DFT results

According to DFT-PBE, the (11-20) surface of As₂In₃P in P3m1 (4.3 Å film) has an ionization potential of 5.20 eV.
At the DFT-PBEsol level, the (010) surface of GeSc₂Se₂Te₂ in Imm2 (14.2 Å film) shows a surface energy of 0.34 J/m².
According to DFT-PBE, SrCaSn₂O₆ (strontium calcium tin oxide) in Fm-3m has a bulk modulus of 145 GPa.
According to MACE-MPA-0 (machine-learned potential), the (110) surface of MnNiAlSi in F-43m (6.0 Å film) has a surface energy of 1.24 J/m².